DFT results

* Si(110)–SiO$_{2}$ interface model 2, Si atom (bonded to 2 O at 1.64 Å and 2 Si at 2.34 Å; 1.5 Å into the Si from the interface) in a stack: HSE06 ΔSCF (remark: atoms' shifts narrowly missed their lab check; one small model of the interface; the frozen core made Si's shifts 12% too large in test molecules) Si 2p chemical shift from the average binding energy in the bulk-like region of the elemental Si 1.70 eV